Computed values

Within PBE0-D3(BJ), gaseous GeCl(OH)3 is found to have a magnitude of the dipole moment of 1.04 D, an energy of the highest-lying occupied molecular orbital of -9.38 eV, a theoretical frontier orbital energy gap of 8.26 eV, a vibrational zero-point energy of 111.8 kJ mol⁻¹, an entropy at 298 K and standard pressure of 369 J/(mol K) and a strongest IR band position (harmonic) of 943 cm⁻¹. Within scalar-relativistic r2SCAN, a single gas-phase pair of neutral Cl and Se atoms (lowest electronic state found, positive when Se carries the partial positive charge) is found to have a μ at 1.8 Å separation of -0.45 D and a μ at 2 Å separation of 0.18 D. Within PBE0-D3(BJ), gaseous B(NHtBu)3 is found to have a magnitude of the dipole moment of 0.01 D, an energy of the highest-lying occupied molecular orbital of -6.05 eV, a theoretical frontier orbital energy gap of 5.78 eV, a vibrational zero-point energy of 1106.8 kJ mol⁻¹, an entropy at 298 K and standard pressure of 606 J/(mol K) and a strongest IR band position (harmonic) of 1533 cm⁻¹. gaseous IrH(PF3)3 (name: hydridotris(trifluorophosphine)iridium) was studied in ωB97M-V without VV10//ωB97X-D3(BJ), where its magnitude of the dipole moment equals 0.34 D. Within ωB97M-V without VV10//ωB97X-D3(BJ), gaseous RuH(CO) (name: carbonylhydridoruthenium) is found to have a magnitude of the dipole moment of 4.01 D. gaseous Si(NH2)(NMe2)2 (name: amidobis(dimethylamido)silicon) was studied in ωB97M-V without VV10//ωB97X-D3(BJ), where its magnitude of the dipole moment equals 0.73 D. gaseous ReO3(OH) was studied in PBE0-D3(BJ), where its magnitude of the dipole moment equals 3.23 D, its energy of the highest-lying occupied molecular orbital equals -9.75 eV, its theoretical frontier orbital energy gap equals 6.86 eV, its vibrational zero-point energy equals 61.0 kJ mol⁻¹, its entropy at 298 K and standard pressure equals 331 J/(mol K) and its strongest IR band position (harmonic) equals 1030 cm⁻¹. Within ωB97M-V without VV10//ωB97X-D3(BJ), gaseous ZrF3(NH2) (name: amidotrifluorozirconium) is found to have a magnitude of the dipole moment of 2.43 D. a single gas-phase pair of neutral Ar and Ga atoms (lowest electronic state found, positive when Ga carries the partial positive charge) was studied in scalar-relativistic r2SCAN, where its μ at 3 Å separation equals -0.71 D and its μ at 3.25 Å separation equals -0.44 D. gaseous VMe4 (name: tetramethylvanadium) was studied in ωB97M-V without VV10//ωB97X-D3(BJ), where its magnitude of the dipole moment equals 0.00 D. Within ωB97M-V without VV10//ωB97X-D3(BJ), gaseous RhCp(CO)(SMe2) (name: carbonyl(cyclopentadienyl)(dimethyl sulfide)rhodium) is found to have a magnitude of the dipole moment of 2.85 D. Within scalar-relativistic r2SCAN, a single gas-phase pair of neutral Zn and Y atoms (lowest electronic state found, positive when Y carries the partial positive charge) is found to have a μ at 1.2 Å separation of 5.57 D, a μ at 1.3 Å separation of 4.76 D, a μ at 1.4 Å separation of 3.95 D, a μ at 1.5 Å separation of 3.20 D, a μ at 1.6 Å separation of 2.34 D and a μ at 1.8 Å separation of 2.12 D.